Computed values

HSE06 on r2SCAN geometries gives a Zn atom (neighbours O at 1.90, 1.96 and 2.05 Å; H at 1.68 Å; nearest metal Zn at 2.79 Å; 1.68 Å from the defect) at an O vacancy holding two H (charge +2; as one H on metal and a hydroxyl; the missing O was bonded to 4 Zn; nearest metals Zn at 1.8 Å, Zn at 1.9 Å, Zn at 2.1 Å, Zn at 2.4 Å and Zn at 3.4 Å) in amorphous Ga-Zn-O with Ga:Zn = 1:2 (remark: such values missed their lab check; a learned potential made the glass; the sign means little, as η is near 1) a ⁶⁷Zn C_Q of -17.3 MHz and a η (EFG) of 0.96.
DFT (r2SCAN) gives a substitutional phosphorus impurity at the nitrogen site in β-Si3N4 (6h N site, charge -2, P relaxed off the site) an off-center displacement of P of 0.78 Å.
DFT-PBEsol gives the band of the O-H stretch of hydrogen-bonded OH bonded to Ta (one mode per cell) at the reacting site after the step Ta-O-H* + HfCl4 → Ta-O-HfCl3* + HCl (earlier: TaCl5 binds at O-H and loses Cl as HCl, then H2O replaces the grafted group's Cl with OH, releasing HCl (four times)) on α-cristobalite SiO2(101) slab bearing 4.9 single silanols (≡Si-OH) per square nanometer of surface (1.6 nm² cell) (remark: not checked against measurements; the product may have lower forms; rough, from few k-points) an integrated IR absorption intensity per cell, summed over both in-plane polarisations of 3000 km/mol.
PBEsol on rescaled r2SCAN geometries gives a self-supporting film (orientation (001), thickness 2.93 nm) of TaAs [I41md] (20 atomic layers, unlike faces with the top one Ta-terminated, 300 K, current along the less conductive in-plane <100> axis) (remark: not checked against measurements) a conductance per unit width in the ballistic limit of 8.75 G₀/nm, a specific ballistic conductance G_b/A of 0.233 ×10¹⁵ S/m², a ratio of ballistic conductance per cross-sectional area to that of the bulk of 5.74, a relative conductivity σ/σ_bulk (constant-τ approximation, same τ for both) of 4.03 and a majority-spin fraction of the ballistic conductance of 53 %.
r2SCAN-D4/SMD//B3LYP-D4 with no outer waters gives the aqueous conversion of [Ca(C2O4)(OH)(H2O)6]⁻ (distorted dodecahedral, singlet, ligand bound by 1 carboxyl O) to [Ca(C2O4)(OH)(H2O)4]⁻ (capped trigonal prismatic, singlet, ligand bound by 2 carboxyl O) (balanced by liquid water; ligand, in any protonation state: oxalate) (remark: not checked against measurements) a change in standard Gibbs free energy at 25 °C of -14.1 kJ mol⁻¹.
rev-vdW-DF2 gives ZrI on Al-terminated D0₂₃-ZrAl3(110) (remark: this method missed its lab check) an energy of formation from Zr(s), HI(g) and H2(g) of -2.05 eV.
r2SCAN+rVV10 predicts that ruthenocene on a clean iridium (111) surface (coverage 0.98 per nm², intact) (remark: this method missed its lab check; partly dissociated, with a bond stretched by over 18%; at best metastable, as a reacted form is lower in r2SCAN+rVV10) has an adsorption energy, defined as E(adsorbate/surface) − E(surface) − E(free adsorbate) of -2.43 eV.
r2SCAN+rVV10 gives a short-circuited Mo(110)/wurtzite Al0.67Sc0.33N(0001)/Mo(110) capacitor (8 cation planes thick, ordered alloy with zigzag chains of the rarer cation, bcc Mo strained to fit the film, single domain, with 1/3 O added for each outermost cation at its top interface, polarized toward the top interface, planes counted from the interface that the polarization points away from) (remark: not checked against measurements; an interface reacted) a mean Bader charge per cation in cation plane 1 of 2.18 e, a mean Bader charge per cation in cation plane 2 of 2.23 e, a mean Bader charge per cation in cation plane 3 of 2.23 e, a mean Bader charge per cation in cation plane 4 of 2.22 e, a mean Bader charge per cation in cation plane 5 of 2.22 e and a mean Bader charge per cation in cation plane 6 of 2.22 e.
LAK with a full core hole on r2SCAN geometries predicts that a hydroxyl's O at interstitial H (charge +1) in non-crystalline In–Ga–Zn oxide with [In]:[Ga]:[Zn] = 4:2:3 (remark: such values missed their lab check; a learned potential made the glass; some sites aren't minima in HSE06; some sites include a lasting rearrangement of the glass) has a centre of gravity of the oxygen K-edge absorption spectrum over 528–548 eV, with 1 eV broadening and calibration to the measured peak of ZnO, averaged across the 4 sites with 3 In as bonded neighbours of 539.19 eV, a mean shift of the O K-edge absorption onset relative to the same atom in the defect-free structure (24 sites) of 1.89 eV, a minimum signed shift among 24 sites of the O K-edge NEXAFS onset from that of the same atom in the defect-free cell of 1.04 eV, a highest value over 24 sites of the oxygen K-edge X-ray absorption onset shift, referenced to the same atom without the defect of 2.60 eV and a spread (1 s.d.) of the X-ray absorption onset shift at the oxygen K edge among 24 sites of 0.39 eV.
B3LYP-D4/C-PCM gives the second intermediate on the aqueous F⁻ pathway for breaking the Si-Si bond of the SiH(SiH3)2-SiH3 silicon cluster (2 further explicit waters, etchant at 1 mol/L, associative path; at this point: with the bond broken and a new group on the center) a Si(central)–Si(leaving) bond length of 3.694 Å, a silicon–fluorine distance in the new bond of 1.672 Å and an angle between the newly formed bond and the leaving-group bond of 174 °.
HSE06 (partly with r2SCAN force constants) + T-matrix and Boltzmann transport gives a substitutional niobium dopant in Ge (neutral, 1 unpaired electron, Nb relaxed off the site, like an interstitial beside a vacancy, 1e20 defects/cm³) (remark: the same calculation in r2SCAN missed its lab check; leaves out scattering by the defect's spin or reorientation; rough, as its electronic state depends on the k-points) a mean phonon-defect scattering rate τ⁻¹ at 0.5 THz from the mass perturbation V_M alone of 0.00083 ns⁻¹, a mean phonon-defect scattering rate τ⁻¹ at 1 THz from the mass perturbation V_M alone of 0.016 ns⁻¹, a mean phonon-defect scattering rate τ⁻¹ at 1.5 THz from the mass perturbation V_M alone of 0.12 ns⁻¹, a mean phonon-defect scattering rate τ⁻¹ at 2 THz from the mass perturbation V_M alone of 1.1 ns⁻¹, a mean phonon-defect scattering rate τ⁻¹ at 3 THz from the mass perturbation V_M alone of 2.2 ns⁻¹ and a mean phonon-defect scattering rate τ⁻¹ at 4 THz from the mass perturbation V_M alone of 1.0 ns⁻¹.
harmonic transition-state theory on rev-vdW-DF2 gives the reaction Hf(cyclo[C(CH2)CHCHCHCH])(MeCp)* → Hf(MeCp)* + cyclo[C(CH2)CHCHCHCH]* on Si-terminated HfSi(210) (axes b < c < a) (remark: this method missed its lab check on barriers; an adsorbate's ring lies on the surface, and has nearly left its metal) a log10 of the forward rate coefficient in s⁻¹ at 200 °C of 4.7, a log10 of the forward rate coefficient in s⁻¹ at 300 °C of 6.3 and a log10 of the forward rate coefficient in s⁻¹ at 400 °C of 7.4.